Calculated properties

At the r²SCAN+rVV10 on rescaled rev-vdW-DF2 geometries level, subsurface interstitial H under the Al/Ni-terminated NiAl(110) surface (1.4 H atoms/nm², most stable site up to 2.15 Å deep) (remark: the same calculation in rev-vdW-DF2 missed its lab check on pure metals) shows an E_abs = E(host + H) − E(host) − ½ E(H2, gas) of 0.57 eV and an energy relative to the H adatom of 1.04 eV.
At the r²SCAN+rVV10 on rescaled rev-vdW-DF2 geometries level, subsurface interstitial O under the Si-terminated C54-TiSi2(111) surface (axes a < b < c, 1.5 O atoms/nm², most stable site up to 2.15 Å deep) (remark: the same calculation in rev-vdW-DF2 missed its lab check on pure metals; the clean surface is partly reconstructed) shows an absorption energy (O referenced to gas-phase H2O − H2, negative = exothermic) of 0.65 eV and an energy relative to the O adatom of 1.82 eV.
At the rev-vdW-DF2 level, O absorbed interstitially just under the Si-terminated CoSi2(111) surface (energetically most favourable site up to 2.58 Å into the slab, at 2.0 O atoms per square nanometre) (remark: this method missed its lab check on pure metals; the thin clean slab is slightly more stable with its upper planes slid) shows an absorption energy (O referenced to gas-phase H2O − H2, negative = exothermic) of 1.21 eV and an energy relative to the O adatom of 1.34 eV.
According to RPBE on rescaled rev-vdW-DF2 geometries, interstitial H in the Cu(100) subsurface (energetically most favourable site up to 2.15 Å into the slab, at 1.7 H atoms per square nanometre) (remark: the same calculation in rev-vdW-DF2 missed its lab check on pure metals) has an E_abs = E(host + H) − E(host) − ½ E(H2, gas) of 0.70 eV and an energy relative to the H adatom of 0.65 eV.
At the rev-vdW-DF2 level, subsurface interstitial H under the ferromagnetic Ni(111) surface (energetically most favourable site up to 2.15 Å into the slab, at 2.1 H atoms per square nanometre) (remark: this method missed its lab check on pure metals) shows an E_abs = E(host + H) − E(host) − ½ E(H2, gas) of 0.15 eV and an energy relative to the H adatom of 0.68 eV.
At the BEEF-vdW on rescaled rev-vdW-DF2 geometries level, interstitial P in the Ru(0001) subsurface (1.7 P atoms/nm², lowest-energy site 2.15–4.3 Å below the surface) (remark: the same calculation in rev-vdW-DF2 missed its lab check on pure metals) shows a ΔE_abs for PH3(g) → P(abs) + 3/2 H2(g) (negative if exothermic) of 3.11 eV and an energy relative to the P adatom of 5.16 eV.
At the rev-vdW-DF2 level, H absorbed interstitially just under the Sc-terminated ScSi(010) surface (axes c < a < b, 1.7 H atoms/nm², most stable site 2.15 to 4.3 Å deep) (remark: this method missed its lab check on pure metals) shows an E_abs = E(host + H) − E(host) − ½ E(H2, gas) of -0.22 eV and an energy relative to the H adatom of 0.12 eV.
According to r²SCAN+rVV10 on rescaled rev-vdW-DF2 geometries, C incorporated interstitially just under the mixed Co–Si termination of CoSi(100) (energetically most favourable site up to 2.15 Å into the slab, at 1.3 C atoms per square nanometre) (remark: the same calculation in rev-vdW-DF2 missed its lab check on pure metals; the slab may have a lower magnetic state; the clean slab may be magnetic) has an energy of absorption of carbon with respect to gaseous CH4 minus 2 H2 (negative when exothermic) of 3.63 eV.
According to rev-vdW-DF2, interstitial C in the Ir(111) subsurface (1.7 C atoms/nm², lowest-energy site 2.15–4.3 Å below the surface) (remark: this method missed its lab check on pure metals) has an energy of absorption of carbon with respect to gaseous CH4 minus 2 H2 (negative when exothermic) of 3.48 eV and an energy relative to the C adatom of 2.01 eV.
At the RPBE on rescaled rev-vdW-DF2 geometries level, subsurface interstitial B under the Ta(110) surface (1.6 B atoms/nm², most stable site up to 2.15 Å deep) (remark: the same calculation in rev-vdW-DF2 missed its lab check on pure metals) shows a ΔE_abs for BH3(g) → B(abs) + 3/2 H2(g) (negative if exothermic) of -1.01 eV and an energy relative to the B adatom of -0.03 eV.
According to BEEF-vdW on rescaled rev-vdW-DF2 geometries, interstitial N in the Mo(111) subsurface (energetically most favourable site up to 2.15 Å into the slab, at 1.9 N atoms per square nanometre) (remark: the same calculation in rev-vdW-DF2 missed its lab check on pure metals) has a ΔE_abs for NH3(g) → N(abs) + 3/2 H2(g) (negative if exothermic) of 1.28 eV and an energy relative to the N adatom of 1.80 eV.
According to RPBE on rescaled rev-vdW-DF2 geometries, interstitial O in the Pt(111) subsurface (2.1 O atoms/nm², lowest-energy site 2.15–4.3 Å below the surface) (remark: the same calculation in rev-vdW-DF2 missed its lab check on pure metals) has an absorption energy (O referenced to gas-phase H2O − H2, negative = exothermic) of 4.06 eV and an energy relative to the O adatom of 2.63 eV.
According to RPBE on rescaled rev-vdW-DF2 geometries, interstitial F in the Al(111) subsurface (energetically most favourable site up to 2.15 Å into the slab, at 2.0 F atoms per square nanometre) (remark: the same calculation in rev-vdW-DF2 missed its lab check on pure metals) has an absorption energy of fluorine with respect to gaseous HF minus half a molecule of H2 (negative values are exothermic) of 0.59 eV.
According to r²SCAN+rVV10 on rescaled rev-vdW-DF2 geometries, an interstitial Cl atom beneath the tetragonal WSi2(112) surface with Si termination (1.2 Cl atoms/nm², lowest-energy site 2.15–4.3 Å below the surface) (remark: the same calculation in rev-vdW-DF2 missed its lab check on pure metals; metastable, as a structure with a displaced host atom lies lower) has an absorption energy of chlorine with respect to gaseous HCl minus half a molecule of H2 (negative values are exothermic) of 8.74 eV and an energy relative to the Cl adatom of 10.44 eV.
According to r²SCAN+rVV10 on rescaled rev-vdW-DF2 geometries, subsurface interstitial N under the Rh(110) surface (1.6 N atoms/nm², most stable site up to 2.15 Å deep) (remark: the same calculation in rev-vdW-DF2 missed its lab check on pure metals) has a ΔE_abs for NH3(g) → N(abs) + 3/2 H2(g) (negative if exothermic) of 1.55 eV and an energy relative to the N adatom of 0.87 eV.
At the rev-vdW-DF2 level, subsurface interstitial H under the Ru/Si-terminated CsCl-type RuSi(110) surface (1.4 H atoms/nm², lowest-energy site 2.15–4.3 Å below the surface) (remark: this method missed its lab check on pure metals) shows an E_abs = E(host + H) − E(host) − ½ E(H2, gas) of 1.40 eV and an energy relative to the H adatom of 1.64 eV.
At the r²SCAN+rVV10 on rescaled rev-vdW-DF2 geometries level, Si incorporated interstitially just under the mixed Al–Sc termination of Al3Sc(111) (1.1 Si atoms/nm², lowest-energy site 2.15–4.3 Å below the surface) (remark: the same calculation in rev-vdW-DF2 missed its lab check on pure metals; a host atom moved far off its site; metastable, as a structure with a displaced host atom lies over 1 eV lower) shows an absorption energy (Si taken from solid Si, negative if exothermic) of 2.06 eV and an energy relative to the Si adatom of 2.47 eV.
At the rev-vdW-DF2 level, interstitial O in the Nb(110) subsurface (1.6 O atoms/nm², lowest-energy site 2.15–4.3 Å below the surface) (remark: this method missed its lab check on pure metals) shows an absorption energy (O referenced to gas-phase H2O − H2, negative = exothermic) of -1.70 eV and an energy relative to the O adatom of 0.79 eV.
At the r²SCAN+rVV10 on rescaled rev-vdW-DF2 geometries level, P incorporated interstitially just under the mixed Al–Ir termination of IrAl(110) (2.0 P atoms/nm², lowest-energy site 2.15–4.3 Å below the surface) (remark: the same calculation in rev-vdW-DF2 missed its lab check on pure metals; a whole plane shifted sideways, so it may depend on the slab's size; metastable, as a structure with a displaced host atom lies lower) shows a ΔE_abs for PH3(g) → P(abs) + 3/2 H2(g) (negative if exothermic) of 5.67 eV and an energy relative to the P adatom of 6.77 eV.
According to r²SCAN+rVV10 on rescaled rev-vdW-DF2 geometries, S absorbed interstitially just under the Al-terminated RuAl(100) surface (energetically most favourable site up to 2.15 Å into the slab, at 1.4 S atoms per square nanometre) (remark: the same calculation in rev-vdW-DF2 missed its lab check on pure metals; a host atom moved far off its site; metastable, as a structure with a displaced host atom lies over 1 eV lower) has an absorption energy (S referenced to gas-phase H2S − H2, negative = exothermic) of 2.55 eV and an energy relative to the S adatom of 4.45 eV.
At the BEEF-vdW on rescaled rev-vdW-DF2 geometries level, interstitial F in the W(110) subsurface (1.8 F atoms/nm², lowest-energy site 2.15–4.3 Å below the surface) (remark: the same calculation in rev-vdW-DF2 missed its lab check on pure metals) shows an absorption energy of fluorine with respect to gaseous HF minus half a molecule of H2 (negative values are exothermic) of 5.44 eV and an energy relative to the F adatom of 6.61 eV.
At the BEEF-vdW on rescaled rev-vdW-DF2 geometries level, B incorporated interstitially just under the mixed Ni–Si termination of NiSi(111) (axes b < a < c, 1.3 B atoms/nm², most stable site up to 2.15 Å deep) (remark: the same calculation in rev-vdW-DF2 missed its lab check on pure metals) shows a ΔE_abs for BH3(g) → B(abs) + 3/2 H2(g) (negative if exothermic) of -0.03 eV and an energy relative to the B adatom of 0.85 eV.
According to BEEF-vdW on rescaled rev-vdW-DF2 geometries, interstitial C in the Pd(100) subsurface (energetically most favourable site up to 2.15 Å into the slab, at 1.6 C atoms per square nanometre) (remark: the same calculation in rev-vdW-DF2 missed its lab check on pure metals) has an energy of absorption of carbon with respect to gaseous CH4 minus 2 H2 (negative when exothermic) of 1.45 eV and an energy relative to the C adatom of 0.34 eV.
According to BEEF-vdW on rescaled rev-vdW-DF2 geometries, C absorbed interstitially just under the Si-terminated PtSi(011) surface (axes b < a < c, 1.3 C atoms/nm², most stable site 2.37 to 4.73 Å deep) (remark: the same calculation in rev-vdW-DF2 missed its lab check on pure metals) has an energy of absorption of carbon with respect to gaseous CH4 minus 2 H2 (negative when exothermic) of 4.23 eV and an energy relative to the C adatom of 0.87 eV.